Computed values

Crystal & Space group & Case & Functional & Mean atomic volume [Å^3/atom] \\
\hline
VMoC$_{2}$ & R$\bar{3}$m & - & DFT (PBEsol) & 9.5 \\
SnPbBa$_{2}$O$_{6}$ & Fm$\bar{3}$m & at 6 GPa & DFT (PBE) & 14.7 \\
BiSb & P4/mmm & - & DFT (PBE) & 32.8 \\
ZnCdSe$_{2}$ & P3m1 & +1.5% strain applied along the [0001] axis & DFT (PBEsol) & 25.3 \\